First-principles data

Within DFT (PBEsol), Si3C (space group P3m1) is found to have a volume per atom of 14.5 A^3/atom.